First-principles data

compound  symmetry  functional  remark  lowest optical phonon at the zone centre (negative if imaginary) [cm⁻¹]  electron-phonon coupling constant λ  electrons' mean free path at 300 K [nm]
La2OsPd intermetallic  Amm2, #38  PBEsol  doubtful: it relaxed to a cell whose proportions differ from the given one's by over 8%  56.43  0.347  4.947